fcc Cu (100) contact to cubic perovskite KTaO3 (100) by r²SCAN+rVV10 with HSE06 band edges (remark: this method failed a lab check: a barrier's change between two metals on one substrate) → electron barrier 0.00238 eV, hole barrier 3.43 eV
cubic TiRu (110) contact to cubic BaSnO3 (100) by r²SCAN+rVV10 with HSE06 band edges (remark: this method failed a lab check: a barrier's change between two metals on one substrate) → electron barrier -0.118 eV, hole barrier 2.70 eV
face-centered cubic Au (111) contact to cubic SrO (100) by r²SCAN+rVV10 with HSE06 band edges (remark: this method failed a lab check: a barrier's change between two metals on one substrate) → electron barrier 3.15 eV, hole barrier 1.62 eV
K–CdSe (0001) interface by r²SCAN with HSE06 band edges (remark: this method failed a lab check: a barrier's change between two contacts on one III–V crystal; this method failed a lab check: a barrier's change between two nitrides or other such compounds on Si or Ge) → electron barrier 0.146 eV, hole barrier 1.27 eV
hexagonal TaB2 (10-12) contact to C-type Lu2Si2O7 (110) by r²SCAN+rVV10 with HSE06 band edges (remark: this method failed a lab check: a barrier's change between two metals on one substrate) → electron barrier 1.93 eV, hole barrier 4.79 eV
Rh2Si–GaP (110) interface by r²SCAN with HSE06 band edges (remark: this method failed a lab check: a barrier's change between two contacts on one III–V crystal; this method failed a lab check: a barrier's change between two nitrides or other such compounds on Si or Ge) → electron barrier 1.17 eV, hole barrier 1.07 eV
Cd–CdS (0001) interface by r²SCAN with HSE06 band edges (remark: this method failed a lab check: a barrier's change between two contacts on one III–V crystal; this method failed a lab check: a barrier's change between two nitrides or other such compounds on Si or Ge) → electron barrier 0.341 eV, hole barrier 1.82 eV
HfC–BP (110) interface by r²SCAN with HSE06 band edges (remark: this method failed a lab check: a barrier's change between two contacts on one III–V crystal; this method failed a lab check: a barrier's change between two nitrides or other such compounds on Si or Ge) → electron barrier 1.24 eV, hole barrier 0.708 eV
Pm-3m FeRh(100) on Fm-3m NaBr(100) by r²SCAN+rVV10 with HSE06 band edges (remark: this method failed a lab check: a barrier's change between two metals on one substrate) → electron barrier 1.25 eV, hole barrier 4.08 eV
hexagonal Co (0001) contact to B3 AlSb (111)A, fit 3 by r²SCAN+rVV10 with HSE06 band edges (remark: this method failed a lab check: a barrier's change between two metals on one substrate) → electron barrier 0.793 eV, hole barrier 0.761 eV
L12 Ni3Si (100) contact to cubic SrTiO3 (100) by r²SCAN+rVV10 with HSE06 band edges (remark: this method failed a lab check: a barrier's change between two metals on one substrate) → electron barrier 0.435 eV, hole barrier 2.90 eV
face-centered cubic Al (111) contact to trigonal Sm2O2S (0001), fit 2 by r²SCAN+rVV10 with HSE06 band edges (remark: this method failed a lab check: a barrier's change between two metals on one substrate; 4f levels left out) → electron barrier 0.485 eV, hole barrier 3.45 eV